With r²SCAN+rVV10, we obtain for monoclinic Nb3WSe8 [Cm, No. 8] a DOS at E_F with SOC of 0.23 per eV per atom.
With r²SCAN, we obtain for tetragonal TiNiIr2 [P4/mmm, No. 123] a net spin moment of 0.0 μB per atom.